Simulation summary

## Ag2SiO3 (space group P212121)
DFT-HSE06 results
calculated min. direct gap: 2.02 eV